Calculated properties

hybrid DFT (HSE06) run on monoclinic ZrO2, Hf_Zr–V_Zr pair (remark: Hf_Zr–v_Zr can rearrange into a lower defect) finished: M_tot (q = -4) = 0 μB
hybrid DFT (HSE06) run on GaN, As_N–H_i pair finished: M_tot (q = +1) = 0 μB, M_tot (q = -1) = 0 μB
hybrid DFT (HSE06) run on monoclinic HfO2 [P21/c], S on O's site next to interstitial Cu (remark: the host may rearrange around S_O–Cu_i(+8); S_O–Cu_i(+8) may not be converged; a level of S_O–Cu_i may be missing) finished: M_tot (q = +8) = 1 μB
hybrid DFT (HSE06) run on beta-Ga2O3 [C2/m], Zn_Ga–Zn_Ga pair (remark: the host may rearrange around Zn_Ga–Zn_Ga(+1)) finished: M_tot (q = +1) = 1 μB
hybrid DFT (HSE06) run on Si, B_Si–F_i pair finished: M_tot (q = 0) = 0 μB
hybrid DFT (HSE06) run on corundum (Al2O3), point defect N_O (remark: another spin is within 0.1 eV) finished: M_tot (q = +1) = 0 μB
hybrid DFT (HSE06) run on 3C-SiC, point defect B_Si finished: M_tot (q = 0) = 1 μB, M_tot (q = -1) = 0 μB
hybrid DFT (HSE06) run on c-In2O3, point defect V_In (remark: v_In(+2) can rearrange into a lower defect; the host may rearrange around v_In(+2); another spin is within 0.1 eV) finished: M_tot (q = +2) = 3 μB
hybrid DFT (HSE06) run on zinc-blende InP [F-43m], N on P's site next to Sn on In's site finished: M_tot (q = +1) = 0 μB, M_tot (q = 0) = 1 μB
hybrid DFT (HSE06) run on α-quartz SiO2 [P3_221], B_Si–Na_i pair (remark: the host may rearrange around B_Si–Na_i(-2); some electrons of B_Si–Na_i(-2) may be the host's own) finished: M_tot (q = -2) = 0 μB
hybrid DFT (HSE06) run on HfZrO4 [Pc], Sr on Hf's site next to W on Hf's site, an ordered alloy finished: M_tot (q = 0) = 0 μB, M_tot (q = -1) = 1 μB, M_tot (q = -2) = 2 μB, M_tot (q = -3) = 3 μB